rhombohedral perovskite AlLaO3, Be-on-La substitution by DFT-HSE06 (remark: a further charge may be stable; not checked against measurements) → highest stable charge state 1 e, lowest thermodynamically stable charge state -1 e
sphalerite ZnSe, Sc-on-Zn substitution by DD-RSH-CAM (remark: a further charge may be stable; this method missed its lab check) → highest stable charge state 1 e, lowest thermodynamically stable charge state 0.00 e
Al4Sb3As (P-43m), Si-on-As substitution, an ordered alloy by r2SCAN+rVV10 with HSE06 band edges (remark: this method missed its lab check) → highest stable charge state 0.00 e, lowest thermodynamically stable charge state -1 e
normal spinel Al2MgO4, Na-on-Al substitution by DFT-HSE06 (remark: a further charge may be stable) → highest stable charge state 1 e, lowest thermodynamically stable charge state -2 e
α-MoTe2, Be-on-Mo substitution by r2SCAN+rVV10 with HSE06 band edges (remark: a further charge may be stable) → highest stable charge state 1 e, lowest thermodynamically stable charge state -2 e
Ge4SeS3 (P-1), P at an interstitial site, an ordered alloy by DD-RSH-CAM (remark: a lower state may be missing; a charge may not be stable; a further charge may be stable; this method missed its lab check) → highest stable charge state 3 e
SnZn2O4 (P4122), As-on-O substitution, on the 8d site with 3 Zn + 1 Sn neighbours at a mean 2.04 Å by DFT-HSE06 (remark: a lower state may be missing; a charge may not be stable; the carriers may be the host's own; not checked against measurements) → highest stable charge state 7 e
Ga7AlAs8 (F-43m), Ag on Ga's site, an ordered alloy, on the 24g site with 4 As neighbours at a mean 2.46 Å by r2SCAN with HSE06 band edges → highest stable charge state 0.00 e, lowest thermodynamically stable charge state -2 e